HSE06 ΔSCF on r2SCAN geometries run on amorphous InGaZnO₄ generated with a cooling rate of 270 K/ps, Ga atom (with a share of the trapped electrons; neighbours O at 1.84, 1.96 and 1.99 Å; nearest metal Ga at 2.46 Å; 3.64 Å from the defect) at interstitial H (charge -1; as a hydroxyl; nearest metals Zn at 2.6 Å, In at 2.6 Å, In at 2.7 Å, Ga at 3.0 Å and In at 3.4 Å) (remark: not checked against measurements; a learned potential made the glass; metals trap two of the electrons, and in HSE06 such forms are almost never as stable as charge +1; without the cell's charged background, about 0.2 eV higher per unit of positive charge) finished: Ga 2p chemical shift in binding energy, referenced to the average of all Ga sites in the defect-free film = 0.05 eV
RPBE at r2SCAN's lattice run on alpha-quartz silica, Cu in an interstitial position paired with C at the Si position (Cuᵢ–C(Si)), charge state +1, C2 symmetry (remark: the structure may be metastable in r2SCAN) finished: average C–O bond length over 2 bonds to the defect C = 1.368 angstrom
r2SCAN on r2SCAN+rVV10 geometries run on a free-standing (011) film of 4 cation layers cut from polar orthorhombic (Pca21) HfO2, polar axis c, with 3 H2O taken up on each face and 1 × (H⁺ taken off on the positive face and H⁺ added on the negative face) per 37 Å² cell (remark: not checked against measurements) finished: surface energy σ (mean of both faces, relative to the crystal and free H2O at 0 K) = -0.2 J/m², E_form from bulk monoclinic P21/c and free molecular H₂O at 0 K = -36.0 meV per cation, total energy of the corresponding bulk phase relative to the bulk m-phase (P21/c) = 61.7 meV per cation, ΔE per cell for H₂O uptake by the bare film (ΔE < 0 is favorable) = -9.450 eV
optB88-vdW//rev-vdW-DF2 run on cyclo[CH(O)CHCHCHCH] adsorbed on Ru(0001) (remark: the same calculation in rev-vdW-DF2 missed its lab check) finished: ΔEf (vs. H₂O(g), CH₄(g), H₂(g)) = 4.48 eV
r2SCAN+rVV10 run on otherwise H-covered Si(001)-2×1, band of the antisymmetric B-H stretch of BH2 bonded to Ge and Si (one mode per cell) at the reacting site after the step B2H6(g) → BH3* + BH3(g) (at the two atoms of one dimer (bare Si and bare Ge)), 2.4 nm² cell (remark: the product may have lower forms) finished: mean bond length ⟨r⟩ of the stretching bonds = 1.196 angstrom, bond-parallel Cartesian force constant k∥ between the two bonded atoms = 21.5 eV/Å²